Simulation summary

otherwise clean GaAs(110), reaction CH3* + H* → CH4(g) (recombinative desorption) at two top atoms that surface each other across a trough (Ga-CH3 and As-H), 1.35 nm² cell
functional: rev-vdW-DF2//r2SCAN+rVV10
remark: r2SCAN+rVV10 missed its lab check on barriers
activation energy barrier (E_a): 1.06 eV
E_a,rev (from adsorbed products): 1.87 eV